Simulation summary

La6IrSn2 [P-62m, no. 189] was studied in r²SCAN, where its mass density equals 7.33 g/cm^3.
Within r²SCAN+rVV10, RbCu4Br7 [Pmn21, no. 31] is found to have a net magnetization of 0.072 T and a spin polarization of the density of states at the Fermi level of -96 %.
Within r²SCAN, Sr2Pd2Al3 [C2/m, no. 12] is found to have an elastic constant C46 of 4.6 GPa.
BaGaAsO [P63mc, no. 186] was studied in r²SCAN + spin-orbit coupling, where its hole-band spin splitting equals 0.00 meV, its spin-orbit-induced spin splitting in the conduction band equals 0.00 meV and its spin-splitting parameter α of the conduction band equals 0.13 eV Å.
Within r²SCAN, beta-Zn2P2O7 is found to have an energy separation between the two highest valence bands of 0.46 eV.
CaFeIn4 [Pmma, no. 51] was studied in r²SCAN, where its magnetic moment per atom equals 0.0 μB/atom.
Within r²SCAN, Al2TeS4 [I4/m, no. 87] is found to have an aluminum electric field gradient (V_zz) of -1.23 ×10²¹ V/m², an electric field gradient asymmetry η at the aluminum nucleus of 0.00, a magnitude of e²qQ/h at the Al site of 4.35 MHz, a highest zero-field quadrupole resonance frequency of the Al nuclei of 1.31 MHz, a tellurium electric field gradient (V_zz) of -147 ×10²¹ V/m² and an electric field gradient asymmetry η at the tellurium nucleus of 0.00.
BaPdIn2Si [I4mm, no. 107] was studied in r²SCAN, where its nearest-neighbour Pd–Si distance equals 2.42 Å, its nearest-neighbour Pd–In distance equals 2.76 Å and its nearest-neighbour Ba–Si distance equals 3.43 Å.
MgIr2Ge [P4/mmm] was studied in r²SCAN, where its R(450 nm) equals 49 %, its R(550 nm) equals 47 %, its R(633 nm) equals 47 % and its R(650 nm) equals 47 %.
Within r²SCAN, Sr3Au4Al7 [C2/m, no. 12] is found to have an imaginary part of the dielectric constant due to interband transitions at 3 eV of 9.8 and an imaginary part of the dielectric constant due to interband transitions at 5 eV of 5.3.
Within r²SCAN, Sc2Hf2N3 [C2/m, no. 12] is found to have a mean ε2 over 800–2500 nm (interband only, no Drude term) of 24.
Rb2Li2ThS4 [C2/m, no. 12] was studied in r²SCAN+rVV10, where its V/N equals 25 A^3/atom.